We ran GGA-PBEsol on EuCa3Zn2 (space group P4mm) and found that its spin polarisation near the Fermi level is 31.40 %, its shear modulus (Hill average) is 18.57 GPa, its Young's modulus (Hill average) is 45.21 GPa, its elastic constant C11 is 52.69 GPa, its elastic constant C12 is 12.86 GPa and its elastic constant C13 is 16.76 GPa.

We ran r²SCAN on rhombohedral LuWN₃ (space group R3c) and found that its static dielectric constant is 54.5.

When tetragonal LaAu₂Zn₂ (space group I4/mmm) is calculated with GGA-PBEsol, the bulk modulus is 97 GPa.

When rhombohedral La₂PtAu (space group R3m) is calculated with LDA+SOC, the volume is 26.8 Å³ per atom.

When rhombohedral Ga₅B₃As₈ (space group R3m) is calculated with LDA, the theoretical smallest direct gap is 0.321 eV.

We ran r²SCAN on tetragonal RuGa₂ (space group I4/mmm) (keeping the RuAl₂ lattice) and found that its mean distance to the nearest neighbour is 2.597 Å and its mean distance from the Ga site to its 14 nearest neighbours is 2.793 Å.

When tetragonal W₃Mo₅ (space group P4mm) is calculated with r²SCAN, the resistivity from phonons at 300 K (in the basal plane) is 5.987 μΩ cm, the resistivity from phonons at 300 K (along c) is 7.650 μΩ cm, the electron-phonon coupling constant λ is 0.346 and the electrons' mean free path at 300 K is 13.50 nm.

When monoclinic Sc₆InBi₂S₃ (space group C2/m) is calculated with vdW-DF3-opt2, the theoretical band gap is 0.00 eV.

We ran GGA-PBEsol on hexagonal ZrTa₂AlC₂ (space group P6₃/mmc) and found that its formation energy is -0.72 eV per atom.

We ran optB88-vdW on orthorhombic CoPS (space group Pmn2₁) (uniaxially strained by +2% along [100]) and found that its energy relative to the unstrained cell is 3.643 meV/atom and its uniaxial stress, positive in tension is 4.357 GPa.

When orthorhombic MgAgAl (space group Cmcm) (keeping the MgCuAl lattice) is calculated with optB88-vdW, the theoretical band gap is 0.00 eV.

We ran GGA-PBEsol on ScHfB4 (space group Immm) and found that its bulk modulus is 232 GPa.

When cubic MgZn₃Te₄ (space group P4̄3m) is calculated with HISS, the volume is 29.7 Å³ per atom.

We ran GGA-PBEsol on tetragonal Al₅P₄As (space group I4̄) (at 1.5 GPa) (remark: without LO-TO splitting) and found that its highest zone-center phonon is 441 cm⁻¹.

When rhombohedral GeSi₆C (space group R3m) (at 10 GPa) is calculated with GFN1-xTB (tight binding), the density of states within about 0.2 eV of the Fermi level is 0.084 states/eV per atom.

We ran HSE on hexagonal NiCu₅ (space group P6̄m2) (remark: doubtful: it includes the strain energy of another functional's geometry) and found that its formation energy is 0.06 eV per atom.